First-principles data

When CePrGeBr2 (P3m1) is calculated with r²SCAN+rVV10, the net moment μ_net not counting the praseodymium 4f electrons is 0.00 μB per formula unit. When Na2CePrS4 (P2/m) is calculated with r2SCAN meta-GGA, the net moment μ_net not counting the praseodymium 4f electrons is 1 μB per formula unit and the magnetization excluding the Pr 4f moments is 0.058 T. We ran r2SCAN meta-GGA on CePrO2Te (I4mm) and found that its net moment μ_net not counting the praseodymium 4f electrons is 1 μB per formula unit and its magnetization excluding the Pr 4f moments is 0.11 T. We ran r2SCAN meta-GGA on Li2CePrO2Te2 (P4mm) and found that its net moment μ_net not counting the praseodymium 4f electrons is 0.00 μB per formula unit. We ran r2SCAN meta-GGA on PrGdV2O8 (I-4m2) and found that its net moment μ_net not counting the praseodymium 4f electrons is 7 μB per formula unit and its magnetization excluding the Pr 4f moments is 0.48 T. We ran r2SCAN meta-GGA on the praseodymium gadolinium silver oxide PrGdAg2O4 (P-3m1) and found that its net moment μ_net not counting the praseodymium 4f electrons is 0.00 μB per formula unit. We ran r²SCAN+rVV10 on the rubidium cerium praseodymium sulfide Rb3CePr2S6 (C2/m) and found that its net moment μ_net not counting the praseodymium 4f electrons is 1 μB per formula unit and its magnetization excluding the Pr 4f moments is 0.033 T.